Within PET-OMat-S (machine-learned potential), rhombohedral CdTi2C (space group R-3m, no. 166) is found to have a bulk modulus of 113 GPa. Within EAM (force field), orthorhombic Au3Al5 (space group Pmmm, no. 47) (remark: doubtful: the cell is unstable against strain in DFT) is found to have a bulk modulus of 98 GPa. tetragonal Ca2TaCo4Si3 (space group P-4m2, no. 115) (on the lattice of Ca2TaIr4Si3) was studied in SevenNet-0 (machine-learned potential), where its bulk modulus equals 58 GPa. Within MACE-MPA-0 (machine-learned potential), CoPdPt (space group Imm2) is found to have a bulk modulus of 197 GPa. Within vdW-DF2, fluorite-type tin dioxide is found to have a bulk modulus of 158 GPa. In experiments on SnO2 (rutile, P42/mnm), the bulk modulus is 212.3 GPa. MoWB (space group P4/mbm) was studied in HSE06 hybrid DFT, where its bulk modulus equals 340 GPa. Within r2SCAN meta-GGA, trigonal Ta4Nb2C3 (space group P3m1, no. 156) is found to have a bulk modulus of 260 GPa. trigonal RuCu3Al6 (space group P3m1, no. 156) was studied in PET-OMat-S (machine-learned potential), where its bulk modulus equals 112 GPa. tetragonal Ba2HfTaO6 (space group P4/mmm, no. 123) was studied in DFT (PBEsol), where its bulk modulus equals 184 GPa. trigonal NaCrTe2 (space group P-3m1, no. 164) was studied in DFT-LDA, where its bulk modulus equals 45 GPa. Pb3ZnSSe3 (space group Cm) was studied in DFT (PBEsol), where its bulk modulus equals 31 GPa. monoclinic Pb4SbBr5 (space group C2/m, no. 12) was studied in SevenNet-l3i5 (machine-learned potential), where its bulk modulus equals 9 GPa. Within HSE06+D3(BJ), C4Br4S3 (space group P-1) is found to have a bulk modulus of 11 GPa. rhombohedral IrCuNi2Al4 (space group R-3m, no. 166) was studied in PET-OMat-S (machine-learned potential), where its bulk modulus equals 161 GPa. tetragonal ScAg5As (space group P4/mmm, no. 123) was studied in DFT (PBEsol), where its bulk modulus equals 95 GPa. Within HSE06 hybrid DFT, TiCu4Cd (space group F-43m) (on the lattice of ZrCu4Cd) is found to have a bulk modulus of 95 GPa.